Calculated properties

Task: estimate the HSE result for trigonal V$_6$NiP in P3, trigonal (remark: doubtful: it includes the strain energy of another functional's geometry).
Answer: relative energy vs. Pm$\bar{3}$ ordering -3.005 meV/atom

Task: estimate the HSEsol result for trigonal Ti$_6$PdSn in P3, trigonal (remark: doubtful: it includes the strain energy of another functional's geometry).
Answer: relative energy vs. Pm$\bar{3}$ ordering -16.52 meV/atom

Q: What does DFT-LDA give for trigonal ordered Cr$_3$Sn$_{0.5}$Si$_{0.5}$ in P$\bar{3}$, trigonal (remark: doubtful: it includes the strain energy of another functional's geometry)?
A: The relative energy vs. Pm$\bar{3}$ ordering is -11.31 meV/atom.